| Compound | Space group | Case | Method | Remark | Substitution energy [eV] |
|---|---|---|---|---|---|
| ZrTa2NbN4 | P4mm | Hf substituting for Zr, 1 in 4 | r²SCAN+SOC | - | 0.0 |
| Al1 Cr6 P1 | Pm$\bar{3}$ | bismuth-for-phosphorus substitution (Bi$_\text{P}$), 1 in 4 | LDA | doubtful: it includes the strain energy of another functional's geometry | 4.8 |
| α-cristobalite GeO2 | P41212 | Se substituting for O, 1 in 16 | SevenNet-0 (machine-learned potential) | - | 3.0 |
| Cu1 Ge2 La2 Ni1 | P$\bar{6}$m2 | zirconium-for-lanthanum substitution (Zr$_\text{La}$), 1 in 8 | PBEsol | - | 0.6 |
| γ2-Mn$_5$Al$_8$ | R3m | palladium-for-aluminum substitution (Pd$_\text{Al}$) (next to 9 Al and 3 Mn), 1 in 16 | HSE06 | - | -2.2 |
| Mg1 Pb2 Se3 | P$\bar{3}$m1 | sulfur-for-selenium substitution (S$_\text{Se}$) (site 3 of 4), 1 in 18 | r2SCAN | - | -0.1 |
| SnSi2 | P2/m | Al substituting for Si (site 2 of 4), 1 in 16 | r2SCAN | - | -0.1 |
| ordered PbSe$_{0.625}$Te$_{0.375}$ | C2/m | antimony-for-tellurium substitution (Sb$_\text{Te}$) (site 1 of 2), 1 in 9 | HSE06 | - | 1.7 |
| Al1 C1 Ti3 | R$\bar{3}$m | chromium-for-aluminum substitution (Cr$_\text{Al}$), 1 in 7 | HSE06 | - | 2.7 |
| TaNb2Al | P4/mmm | Zr substituting for Ta, 1 in 8 | PET-OMat-S (machine-learned potential) | - | 0.3 |
| Ti2TaRu4Al | R3m | Nb substituting for Ta, 1 in 4 | PET-OMat-S (machine-learned potential) | - | 0.4 |
| L12 Pd$_3$Sn | Pm$\bar{3}$m | silicon-for-tin substitution (Si$_\text{Sn}$), 1 in 8 | r²SCAN+rVV10 | - | 0.7 |
| Ta1 Ti5 | P$\bar{6}$2m | molybdenum-for-tantalum substitution (Mo$_\text{Ta}$), 1 in 6 | mBEEF | doubtful: it includes the strain energy of another functional's geometry | 0.2 |
| Co3 Fe2 Ni1 Pt2 | C2 | silver-for-nickel substitution (Ag$_\text{Ni}$), 1 in 4 | r2SCAN | doubtful: it includes the strain energy of another functional's geometry | 1.1 |
| Ag8As | I4/mmm | Pt substituting for Ag (next to 11 Ag and 1 As), 1 in 24 | r2SCAN | - | -0.3 |
| Mg2 O3 Zn1 | I4/mmm | hydrogen-for-oxygen substitution (H$_\text{O}$) (next to 2 Mg and 4 Zn), 1 in 15 | AM05 | doubtful: it includes the strain energy of another functional's geometry | 5.8 |
| cuprite (Cu$_2$O) | - | indium-for-copper substitution (In$_\text{Cu}$), 1 in 32 | r2SCAN | - | 0.2 |
| OsSi2 | Cmce | Rh substituting for Os (site 2 of 2), 1 in 8 | BEEF-vdW | doubtful: it includes the strain energy of another functional's geometry | 0.6 |
| Fe1 Ga3 | P4$_2$/mnm | zirconium-for-gallium substitution (Zr$_\text{Ga}$) (2-fold site), 1 in 24 | LDA | doubtful: it includes the strain energy of another functional's geometry | 0.6 |
| Au1 K1 Se1 | Cmcm | zinc-for-gold substitution (Zn$_\text{Au}$), 1 in 8 | HSE06 | doubtful: it includes the strain energy of another functional's geometry | 1.6 |
| Ba1 Si2 | P6/mmm | lithium-for-silicon substitution (Li$_\text{Si}$), 1 in 24 | r²SCAN+rVV10 | - | -0.8 |
| Ag1 O4 P1 Zn1 | I$\bar{4}$ | tin-for-phosphorus substitution (Sn$_\text{P}$), 1 in 5 | HSE06 | doubtful: it includes the strain energy of another functional's geometry | 7.3 |
| Ge4 Ir1 | P3$_1$21 | yttrium-for-iridium substitution (Y$_\text{Ir}$), 1 in 6 | r2SCAN | - | 1.8 |
| Sn1 Ta3 | Pm$\bar{3}$n | calcium-for-tin substitution (Ca$_\text{Sn}$), 1 in 8 | r2SCAN | - | 3.8 |
| pyrochlore Gd$_2$Ti$_2$O$_7$ | - | lanthanum-for-gadolinium substitution (La$_\text{Gd}$), 1 in 8 | mBEEF | doubtful: it includes the strain energy of another functional's geometry | -0.2 |
| S10 Sn4 Zr1 | - | phosphorus-for-sulfur substitution (P$_\text{S}$) (site 2 of 5) in a sheet, 1 in 20 | HSE06 | doubtful: it includes the strain energy of another functional's geometry | 2.3 |
| L21 Co$_2$FeAl | - | tungsten-for-aluminum substitution (W$_\text{Al}$), 1 in 8 | LDA | - | 2.0 |
| Ba1 O4 Y2 | Cmcm | actinium-for-barium substitution (Ac$_\text{Ba}$), 1 in 4 | PET-MAD-S 1.6 (machine-learned potential) | - | -0.1 |
| Au1 Ga1 Se2 | P4$_2$/m | phosphorus-for-selenium substitution (P$_\text{Se}$), 1 in 16 | AM05 | doubtful: it includes the strain energy of another functional's geometry | 1.8 |
| Bi1 La6 Sn1 | P4/mmm | indium-for-tin substitution (In$_\text{Sn}$), 1 in 4 | BEEF-vdW | doubtful: it includes the strain energy of another functional's geometry | 0.8 |
| Be1 Te4 Zn3 | P$\bar{4}$m2 | selenium-for-tellurium substitution (Se$_\text{Te}$) (next to 2 Be and 2 Zn), 1 in 16 | r2SCAN | - | -0.5 |
| MoSi2-type Cr$_2$Al | - | beryllium-for-aluminum substitution (Be$_\text{Al}$), 1 in 9 | BLYP | doubtful: it includes the strain energy of another functional's geometry | 0.8 |